{"compound": "SiHMe3 adsorbed on a free sheet of graphene", "system": "coverage 0.77 per nm², intact", "method": "r2SCAN+rVV10", "shortest nonbonded distance from H of the adsorbed species to C of the substrate surface [angstrom]": 2.75}